ZnVO3 (space group Cmcm, orthorhombic) by PBEsol => magnetization M 0.20 μB per atom
KCrS2 (space group P-3m1), (10-10) surface, 6.2 Å film by SCAN+rVV10 => magnetization M 0.75 μB per atom
Mn8Ga3Ge (space group Amm2, orthorhombic) by optPBE-vdW => magnetization M 1.95 μB per atom
TiCrMnAl(110) surface (space group F-43m, cubic), 8.4 Å slab by LDA => magnetization M 0.98 μB per atom